First-principles data

compound; space group; theory; result
Cs2U(BO3)2; R-3m; r2SCAN+U; "abs(m_spin) on U (SOC) 1.59 μB; total spin mag. moment incl. SO coupling 1.89 μB per formula unit"
CsNpSe2F; P21/m; r2SCAN+rVV10; E_f -2.25 eV per atom
BaRhIrGa2; P4/nmm; DFT (r2SCAN); "hyperbolic bandwidth 0.00 eV; average interband contribution to Im(ε) in the 800–2500 nm range 31"
lanthanum palladium copper silicide LaPdCuSi2; I-4m2; DFT (r2SCAN); "11 component of the elastic stiffness tensor in Voigt notation 204 GPa; 12 component of the elastic stiffness tensor in Voigt notation 64.9 GPa; 13 component of the elastic stiffness tensor in Voigt notation 90.2 GPa; 33 component of the elastic stiffness tensor in Voigt notation 193 GPa; 44 component of the elastic stiffness tensor in Voigt notation 77.9 GPa; 66 component of the elastic stiffness tensor in Voigt notation 56.9 GPa"